Calculated properties

[DFT-r2SCAN] Sr2ZnCd3Ge2Si2 [C2]: mean distance from Zn to its 4 nearest neighbours = 2.634 Å, mean distance from Cd to its 4 nearest neighbours = 2.743 Å